Simulation summary

Zr/Au(111) (single adatom) was studied in r2SCAN+rVV10 (remark: the adatom is metastable, as it's lower once it enters or rearranges the surface), where its energy change on exchange with a surface atom equals -2.326 eV.
an individual gold atom adsorbed on the (110) surface of copper under an equibiaxial compressive strain of 3% was studied in r2SCAN+rVV10, where its energy change on exchange with a surface atom equals 0.182 eV.
a single Ni adatom on Mo(211) was studied in r2SCAN+rVV10 (remark: the program warned about an electronic state; the slab's magnetism may be an artefact), where its energy change on exchange with a surface atom equals 0.879 eV.
a single W adatom on one layer of pseudomorphic Cu on Rh(111) was studied in PBEsol (remark: the adatom is metastable, as it's lower once it enters or rearranges the surface; it's partly embedded in the top layer; the added element's arrangement is assumed), where its energy change on exchange with a surface atom equals -1.777 eV.